intermediate in aqueous HF cleavage of the Sn-N bond of SnF3-NHSn(OH)3, a cluster model of an oxidised Sn nitride surface, 3 further explicit waters, etchant at 1 mol/L, a path on which the metal first binds the new group; at this point: with the bond whole and a new group other than water on the metal | ωB97M-V/SMD//B3LYP-D4 | Wiberg bond order between the central Sn and the leaving N: 0.46 | partial charge on the central Sn from IAO population analysis: 2.08 e | intrinsic atomic orbital (IAO) charge of the departing nitrogen: -0.95 e | Wiberg bond order of the new Sn–O bond: 0.51